| crystal | space group | functional | result |
|---|---|---|---|
| Ti₂Co₃Ga | P3̄m1, #164 | DFT (r2SCAN) | ρ 7.54 g/cm3; ΔE vs. competing phases 7 meV/atom; cohesive energy Ec 4.87 eV/atom; DOS(EF) 0.30 per eV per atom |
| Ba11SrLu23AgO48 | P1 | DFT (r2SCAN) | ρ 8.62 g/cm3; ΔE vs. competing phases 57 meV/atom; cohesive energy Ec 6.55 eV/atom |
| FeTi₃TaO₁₀ | Fdd2, #43 | r2SCAN+U | ρ 5.06 g/cm3; ΔE vs. competing phases 13 meV/atom |
| Ir₂SnSb | Pmmn, #59 | DFT (r2SCAN) | ρ 13.34 g/cm3; cohesive energy Ec 5.28 eV/atom; DOS(EF) 0.397 per eV per atom |
| Ti2V3Ru2Cd3 | P4/mmm | DFT (r2SCAN) | ρ 8.09 g/cm3; ΔE vs. competing phases 88 meV/atom; cohesive energy Ec 4.17 eV/atom; DOS(EF) 0.74 per eV per atom |
| In₂SeS₂ | I4₁/amd, #141 | DFT (r2SCAN) | ρ 5.02 g/cm3; ΔE vs. competing phases -4 meV/atom; cohesive energy Ec 3.39 eV/atom |
| Ba₂SrAs₄ | Fdd2, #43 | r2SCAN+rVV10 | ρ 5.01 g/cm3; ΔE vs. competing phases 7 meV/atom; cohesive energy Ec 3.85 eV/atom |
| Heusler Co2FeGe | Fm-3m | DFT (r2SCAN) | ρ 8.83 g/cm3; ΔE vs. competing phases -23 meV/atom; cohesive energy Ec 4.69 eV/atom; DOS(EF) 0.15 per eV per atom |
| Ba2Ca3Si2N6 | P-1 | DFT (r2SCAN) | ρ 4.24 g/cm3; ΔE vs. competing phases 43 meV/atom; cohesive energy Ec 4.95 eV/atom |
| Li₂HgSnTe₄ | I4̄2m, #121 | r2SCAN+rVV10 | ρ 5.43 g/cm3; ΔE vs. competing phases 7 meV/atom; cohesive energy Ec 2.73 eV/atom |
| NaLiY₁₄Si₁₆ | Pmm2, #25 | DFT (r2SCAN) | ρ 4.12 g/cm3; ΔE vs. competing phases 21 meV/atom; cohesive energy Ec 5.01 eV/atom; DOS(EF) 0.45 per eV per atom |
| Ba₄InAs₃Te | Pbam, #55 | r2SCAN+rVV10 | ρ 5.17 g/cm3; ΔE vs. competing phases 37 meV/atom; cohesive energy Ec 3.96 eV/atom |